* V2N (space group P-31m), Ir on N's site, the lowest of the inequivalent sites: DFT (r2SCAN) partial charge on iridium from Bader analysis -1.95 e, atomic magnetic moment of iridium 0 μ_B, defect relaxation volume 15.2 Å³, nearest Ir–V separation 2.21 Å
* clean Ir(111), surface Ir atom (bonded to 9 Ir, and to Cl of the adsorbate; level with the adsorbate-free surface's top heavy atom; one of 6 alike) beside the adsorbed product of the step WCl4* → WCl3* + Cl* (earlier: WCl5 dissociates at its bond to Cl), 0.98 nm⁻² coverage: r²SCAN on r²SCAN+rVV10 geometries (remark: the product may have lower forms) atoms-in-molecules (AIM) charge on Ir in the ground state 0.06 e, Bader atomic charge q(Ir) in the core-hole final state, hole charge counted -0.10 e
* amorphous CaMgSi2O6 with one added Ir atom, in charge state 0, mean value across supercells: DFT (r2SCAN) (remark: a learned potential made the glass) Bader atomic charge of Ir at the TS of the hop -0.20 e, saddle-point net spin moment for migration 1 μ_B, closest-atom distance from Ir in the transition-state configuration for migration 2.00 Å, glass strain energy at the top of the migration barrier 2.88 eV
* amorphous Al2SiO5 with one added Ir atom, in charge state 0, mean value across supercells: DFT (r2SCAN) (remark: a learned potential made the glass) Bader charge of Ir in the initial state of the migration -0.29 e, total magnetic moment in the initial state of migration 1 μ_B, nearest-neighbor distance of Ir in the initial state of migration 2.01 Å, distortion energy of the amorphous matrix in the initial state of migration 2.69 eV
* WSi2 (space group I4/mmm), Ir diffusion by exchange with a vacancy, Ir substituting for Si together with an Si vacancy as the initial state, whose lowest-energy solute-vacancy complex places Ir on an W site: DFT (r2SCAN) net Bader charge of the Ir atom in the transition state -1.35 e, m_Ir at the TS 0 μ_B, relaxation volume ΔV_rel at the transition state 4.9 Å³, d_min(Ir-Si) at the TS 2.38 Å, d_min(Ir-W) at the TS 2.54 Å
* RuSi (space group Pm-3m), Ir diffusion by exchange with a vacancy, substituting for Ru, as a complex with a vacant Ru site: DFT (r2SCAN) net Bader charge of the Ir atom in the transition state -1.54 e, m_Ir at the TS 0 μ_B, relaxation volume ΔV_rel at the transition state 3.7 Å³, d_min(Ir-Si) at the TS 2.50 Å, d_min(Ir-Ru) at the TS 2.87 Å
* HfC (space group Fm-3m), Ir diffusing interstitially: DFT (r2SCAN) Q_Bader(Ir), lowest-energy state -1.33 e, Ir magnetic moment in the lowest-energy configuration 0 μ_B, relaxation volume in the lowest-energy state 23.3 Å³, minimum Ir-C distance in the ground state 2.06 Å, minimum Ir-Hf distance in the ground state 2.53 Å
* extra Ir atom in PSG with P:Si = 1:8, defect charge +3, energetically preferred site of each cell, arithmetic mean over cells: DFT (r2SCAN) (remark: the glass is a bond-switching model) Bader partial charge of iridium 1.47 e, spin moment of the whole cell (N↑ − N↓) 2 μ_B